DFT results

InCuTiCl6 (P312), (0001) plane strained biaxially by -1.5% by r²SCAN -> energy difference ΔE with respect to the unstrained lattice 1.435 meV atom⁻¹, average in-plane stress (tensile positive) -0.574 GPa
Ba2Lu2O5 (Ima2), (100) plane strained biaxially by +1.5% by GGA-PBEsol -> energy difference ΔE with respect to the unstrained lattice 3.420 meV atom⁻¹, average in-plane stress (tensile positive) 2.265 GPa
α-Li3N, (0001) plane strained biaxially by +2% by PET-OMAD-S (machine-learned potential) -> energy difference ΔE with respect to the unstrained lattice 3.858 meV atom⁻¹, average in-plane stress (tensile positive) 2.817 GPa
Fe5PtPdNi (Amm2), +1% biaxial strain in the (001) plane, other dimensions held by EAM (force field) -> energy difference ΔE with respect to the unstrained lattice 2.311 meV atom⁻¹, average in-plane stress (tensile positive) 2.969 GPa